First-principles data

compound & symmetry & case & method & remark & result & experiment \\
\hline
AgPd$_2$Ir & P4/mmm, no. 123 & - & r²SCAN & - & G-modulus 74 GPa; Young's modulus E 195 GPa & - \\
Ru$_2$Fe$_7$Si$_9$(01$\bar{1}$6) slab & P$\bar{3}$m1, no. 164 & spin-unpolarized & r²SCAN & - & E$_{vac}$ − E$_F$ 4.95 eV & - \\
Sc$_3$SiSe$_2$ & Immm, no. 71 & spin-orbit: if heavy & phonons alone in r2SCAN, at 300 K & - & phonon contribution to the electrical resistivity at 300 K 19.15 μΩ·cm; electron MFP at 300 K (r²SCAN, incl. SOC correction if any) 10.5 nm & - \\
IrPTe & P213 & - & HSE06 & - & theoretical energy gap 1.55 eV & - \\
HfPd2Au3 & C2/m & - & r²SCAN & - & volume 16.8 Å³ per atom & - \\
Ni$_8$Co & I4/mmm, no. 139 & - & r²SCAN & - & enthalpy of formation -0.01 eV atom⁻¹ & - \\
PbAl9P9Te2S36 & P1 & - & HSE06 & - & theoretical lowest direct bandgap 1.95 eV & - \\
thallium(I) hydroxide (TlOH) & R3m, no. 160 & - & optB86b-vdW & - & volumetric mass density 6.70 g/cc; E$_{compound}$ − E$_{competing}$ phases 54 meV atom⁻¹ & TlOH (phase not stated): density 7.44 g/cm³ (298 K) \\
InHgO$_2$ & R$\bar{3}$m, no. 166 & - & r2SCAN, from the optical spectrum & - & free-carrier plasma frequency ω$_p$ 2.86 eV & - \\
AlCu$_3$GeS$_5$(121) slab & P1, no. 1 & - & r²SCAN & may be polar & surface energy per unit area 0.55 J/m2 & - \\
Nb2O3F3 & P-3m1 & - & r2SCAN+rVV10 & - & enthalpy of formation -3.11 eV atom⁻¹ & - \\
Zr$_7$MgO$_{15}$(1$\bar{3}$1) slab & P$\bar{1}$, no. 2 & - & r²SCAN & - & surface energy per unit area 1.06 J/m2 & - \\